r²SCAN gives a dilute Hf solute in Pt2Sn3 in P63/mmc (remark: it replaces Sn; with a chemical potential of -0.13 eV for the replaced atom) an enthalpy of solution from the pure element of -1.30 eV. r2SCAN+rVV10 with HSE06 band edges gives substitutional Fe on the Mo site (Fe$_{Mo}$) in 2H-MoSe$_2$ in P6$_3$/mmc, no. 194 a charge-state transition level (+/0) referenced to the VBM of 0.29 eV, a donor ionization energy (+/0) of 1.10 eV, an acceptor ionization energy (0/−) of 0.75 eV, a charge-state transition level (0/−) under the CBM of 0.65 eV, a charge-state transition level (−/2−) referenced to the VBM of 1.17 eV and a charge-state transition level (−/2−) under the CBM of 0.22 eV. r2SCAN+rVV10 with HSE06 band edges predicts that substitutional Sm on the Hg site (Sm$_{Hg}$) in rhombohedral ordered Hg$_{0.5}$Cd$_{0.5}$Te$_{0.5}$Se$_{0.5}$ in R3m, no. 160 (growth conditions most conducive to defect formation) has a formation energy for E$_F$ in the middle of the band gap of 1.59 eV. HSE predicts that a S vacancy (V$_{S}$) in tetragonal MgAg$_2$SiS$_4$ in I$\bar{4}$, no. 82 has a charge-state transition level (2+/0) referenced to the VBM of 0.84 eV, a charge-state transition level (2+/0) under the CBM of 2.09 eV, an acceptor ionization energy (0/−) of 2.64 eV and a charge-state transition level (0/−) under the CBM of 0.29 eV. HSE predicts that a (100)-oriented surface of orthorhombic BaTeS$_3$ in Pnma, no. 62 (Te termination above 3 S, from the bulk band edges) has an ionization potential of 5.28 eV. r2SCAN+rVV10 with HSE06 band edges gives a Zn vacancy (V$_{Zn}$) in cubic ordered Mg$_{0.75}$Zn$_{0.25}$Se in P$\bar{4}$3m, no. 215 (growth conditions most conducive to defect formation) a defect formation energy at the valence band maximum (q = +2) of 1.29 eV, a defect formation energy at the valence band maximum (q = -1) of 3.35 eV and a defect formation energy at the valence band maximum (q = -2) of 5.18 eV. r²SCAN predicts that a (100)-oriented surface of cubic BaB$_6$ in Pm$\bar{3}$m, no. 221 (Ba termination above B and, on the other side, B termination above 4 B) has an avg. surface energy γ$_s$ of 2.19 J m⁻² and a mean surface stress (f$_{xx}$ + f$_{yy}$)/2 (tension positive) of -0.5 N/m. r2SCAN+rVV10 predicts that orthorhombic Al$_2$Sr$_2$Ba in Cmc2$_1$, no. 36 has an interlayer d-spacing of the bulk of 12.97 angstrom and a shortest interlayer contact of 4.52 angstrom. HSE predicts that a C vacancy (V$_{C}$) in 15R-SiC (on the 3a site, fractional coordinates 0, 0, 0.32) has a charge-state transition level (2+/+) referenced to the VBM of 1.64 eV, a charge-state transition level (2+/+) under the CBM of 1.21 eV, a donor ionization energy (+/0) of 1.12 eV, an acceptor ionization energy (0/−) of 2.84 eV and a charge-state transition level (0/−) under the CBM of 0.01 eV. r²SCAN predicts that a (100)-oriented surface of orthorhombic Ga$_4$Pt$_2$MgSc in Amm2, no. 38 (half a layer of Ga termination above MgPt) has an electron work function of 4.32 eV. r2SCAN with HSE06 band edges predicts that Sm substituting for Tb in Tb3CuSiSe7 in P6_3 (at the allowed chemical potentials that minimize its formation energy) has a defect formation energy at the valence band maximum (q = 0) of 0.02 eV. r²SCAN predicts that a (10$\bar{1}$)-oriented surface of monoclinic BiAlB$_2$O$_6$ in C2, no. 5 (O termination above O and O, from the bulk band edges) has a CBM depth below vacuum of 3.93 eV. HSE gives a (100)-oriented surface of orthorhombic Cu$_3$PSe$_2$S$_2$ in Pmn2$_1$, no. 31 (CuPSe$_2$ termination above S, from the bulk band edges) an ionization potential of 5.98 eV. HSE predicts that a Cu vacancy (V$_{Cu}$) in wurtz-stannite CdCu$_2$SiS$_4$ has an acceptor ionization energy (0/−) of 0.13 eV and a charge-state transition level (0/−) under the CBM of 2.20 eV. HSE gives the O self-interstitial (O$_{i}$) in triclinic Ta$_2$Li$_8$O$_9$ in P$\bar{1}$, no. 2 a charge-state transition level (−/2−) referenced to the VBM of 2.48 eV and a charge-state transition level (−/2−) under the CBM of 3.08 eV. r²SCAN gives a (001)-oriented surface of orthorhombic PdRhLa in Imma, no. 74 (half a layer of La termination above 2 Rh) an electron work function of 3.17 eV. r2SCAN+rVV10 with HSE06 band edges predicts that a H interstitial defect (H$_{i}$) in monoclinic Ga$_2$Te$_3$ in Cc, no. 9 (growth conditions most conducive to defect formation) has a defect formation energy at the valence band maximum (q = +1) of 0.84 eV and a defect formation energy at the valence band maximum (q = -1) of 2.23 eV. r²SCAN gives a neutral Ca vacancy (V$_{Ca}$) in rhombohedral ZrCaO$_3$ in R3c, no. 161 (Ca-rich) a ΔM$_{net}$ of 0.0 Bohr magnetons. r²SCAN predicts that a (103)-oriented surface of tetragonal Sn$_2$Ni$_2$La in I4/mmm, no. 139 (Ni termination above Sn) has a half the trace of the surface stress tensor (tensile positive) of -0.4 N/m. r²SCAN predicts that a randomly substituted solid solution of LaLu$_{0.5}$Sc$_{0.5}$O$_3$ in Pnma, no. 62 has a mixing enthalpy ΔH$_{mix}$ of 7.6 meV atom⁻¹, a ΔH$_{mix}$/[x(1 − x)] of 0.152 eV per shared site, a density of 7.05 g/cm3 and an excess volume over the linear Vegard interpolation between end members of 0.1 %. r²SCAN predicts that a (11$\bar{1}$)-oriented surface of monoclinic ordered ZnSiAs$_{1.5}$P$_{0.5}$ in C2, no. 5 (ZnAs termination above SiAs, from the bulk band edges) has a CBM depth below vacuum of 3.83 eV. r2SCAN with HSE06 band edges predicts that the Sr self-interstitial (Sr$_{i}$) in orthorhombic CaSrSi in Pnma, no. 62 (remark: further charges may be stable) has a charge-state transition level (2+/+) referenced to the VBM of 0.83 eV, a charge-state transition level (2+/+) under the CBM of 0.03 eV, a charge-state transition level (+/0) referenced to the VBM of 0.85 eV and a donor ionization energy (+/0) of 0.01 eV. r2SCAN+rVV10 predicts that orthorhombic HfSiTe$_4$ in Cmc2$_1$, no. 36 has an E above hull of 31 meV atom⁻¹, a cohesive energy per atom of 4.09 eV/atom, a density of 6.84 g/cm3 and an energy of formation including the spin-orbit interaction of -0.492 eV/atom. r²SCAN predicts that the (113) surface of rorisite (CaClF) in P4/nmm (ending in Cl over Ca, from the bulk band edges) has an ionization potential of 7.38 eV. HSE gives Si vacancy in BaZn2Si2O7 in Cmcm a charge-state transition level (2+/+) referenced to the VBM of 1.12 eV, a charge-state transition level (2+/+) under the CBM of 4.15 eV, a charge-state transition level (+/0) referenced to the VBM of 1.70 eV, a donor ionization energy (+/0) of 3.57 eV, a charge-state transition level (0/2−) referenced to the VBM of 2.87 eV and a charge-state transition level (0/2−) under the CBM of 2.40 eV. r2SCAN+rVV10 predicts that a (33$\bar{1}$)-oriented surface of monoclinic Zn$_2$MgTe$_3$ in Cc, no. 9 (Zn2MgTe3 termination above Zn2MgTe3, from the bulk band edges) has a CBM depth below vacuum of 3.45 eV. r²SCAN predicts that a (100)-oriented surface of Heusler SnPd$_2$Ho (HoSn termination above 2 Pd) has an electron work function of 3.41 eV. r²SCAN gives a (100)-oriented surface of clinopyroxene ZnSiO$_3$ (half a layer of Zn termination above 2 O, from the bulk band edges) an ionization potential of 6.50 eV. HSE gives a (100)-oriented surface of cubic SnBaO$_3$ in Pm$\bar{3}$m, no. 221 (SnO$_2$ termination above BaO, from the bulk band edges) a CBM depth below vacuum of 4.08 eV. In experiments on SnBaO3 (Pm-3m), the electron affinity is 3.91 eV. PBE0 gives a N–Ga defect pair (N$_{O}$–Ga$_{Al}$) in alpha-Al$_2$O$_3$ a charge-state transition level (3+/2+) referenced to the VBM of 1.35 eV, a charge-state transition level (2+/+) referenced to the VBM of 1.57 eV, a charge-state transition level (+/0) referenced to the VBM of 1.68 eV and an acceptor ionization energy (0/−) of 3.10 eV. r2SCAN with HSE06 band edges gives substitutional Co on the Al site (Co$_{Al}$) in tetragonal Al$_2$CS in I$\bar{4}$2d, no. 122 a charge-state transition level (2+/+) referenced to the VBM of 0.23 eV, a charge-state transition level (2+/+) under the CBM of 2.29 eV, a charge-state transition level (+/0) referenced to the VBM of 0.76 eV, a donor ionization energy (+/0) of 1.76 eV, an acceptor ionization energy (0/−) of 1.75 eV and a charge-state transition level (0/−) under the CBM of 0.77 eV. r²SCAN gives a (110)-oriented surface of tetragonal Co$_4$Si in I4/m, no. 87 (half a layer of Si termination above Co) an electron work function of 4.76 eV.